Computed values

Formula & Case & Functional & Remark & Barrier to permeation (highest point of the easiest path through the glass, relative to the free gas) [eV] & Barrier to diffusion (highest point of the easiest path through the glass, relative to the lowest site) [eV] \\
\hline
hydrogen-free a-SiOC containing 9 at.% carbon (Si₄₂C₁₀O₆₄ cell) & one N2 molecule, in the ring of 6 Si, 1 C and 5 O forming one cell's limiting constriction, whose centre lies 1.73 Å from the nearest atom of the undistorted network, shortest contact 2.29 Å for N···O & r2SCAN on r2SCAN+rVV10 geometries & not checked against measurements; the glass is a bond-switching model; for the intact gas, which may also react with the glass & 3.12 & 3.21 \\
vitreous SiO₂ & one HF molecule, at the bottleneck of one simulation cell, within a ring of 8 Si and 8 O, centered 2.17 Å from the nearest atom of the unperturbed glass, shortest contact H···O 1.58 Å & PBE0-D3(BJ) on r2SCAN+rVV10 geometries & not checked against measurements; a learned potential made the glass & 0.06 & 0.42 \\
amorphous organosilicate dielectric (SiCOH) averaging 0.67 methyl groups per silicon atom (simulated as Si₂₇C₁₈O₄₅H₅₄) & one Xe atom, at one supercell's bottleneck, with a closest Xe–H contact of 3.00 Å and its centre 1.86 Å from the nearest atom of the empty host & rev-vdW-DF2 on r2SCAN+rVV10 geometries & not checked against measurements; the glass is a bond-switching model; one of the path's saddles is unconfirmed, so the barrier may be too low; a lower path may be missing & 0.59 & 0.75 \\
hydrogenated amorphous carbon (a-C:H, 36 at.% H, C₉₆H₅₄ cell) & one Ne atom, at one supercell's bottleneck, with a closest Ne–H contact of 1.85 Å and its centre 1.65 Å from the nearest atom of the empty host & rev-vdW-DF2 on r2SCAN+rVV10 geometries & not checked against measurements; the glass is a bond-switching model & 0.96 & 1.02 \\